DFT results

Compound & Symmetry & Case & Theory & Remark & Isotropic hyperfine parameter a for ²⁷Al [MHz] & b(²⁷Al) = (A$_∥$ − A$_{iso}$)/2 [MHz] \\
\hline
C & Fd-3m & Al on C's site next to Be on C's site, charge 0, spin 1/2, about Cs symmetry, nucleus: Al with 6 C at 1.87 to 2.22 Å and 1 Be at 1.94 Å, part of the defect, 1.97 Å from the atom with the most spin & HSE06 & the isotropic part lacks core polarization & -68.4 & 13.2 \\